[r2SCAN] SnGe7C4 in P3m1, +0.5% uniaxial strain along [11-20]: mean lateral strain ε_lat = -0.113 %
[r2SCAN] rhombohedral Ba3NiO4 in R-3c, +1.2% uniaxial strain along [11-20]: mean lateral strain ε_lat = -0.385 %
[r2SCAN] tetragonal Si3Ge2Sn in I-4m2, +1.2% uniaxial strain along [001]: mean lateral strain ε_lat = -0.319 %
[r2SCAN] trigonal Ge5Si in P3m1, +1.6% uniaxial strain along [0001]: mean lateral strain ε_lat = -0.213 %
[r2SCAN] rhombohedral MgLa2SnO6 in R-3, +1.6% uniaxial strain along [0001]: mean lateral strain ε_lat = -0.319 %
[r2SCAN] θ-manganese mononitride, -1.5% uniaxial strain along [110]: mean lateral strain ε_lat = 0.433 %
[r2SCAN] hexagonal ordered Sn0.5Ge0.5 in P-6m2, -3% uniaxial strain along [0001]: mean lateral strain ε_lat = 0.486 %
[r2SCAN] hafnon (hafnium silicate), -1% uniaxial strain along [110]: mean lateral strain ε_lat = 0.362 %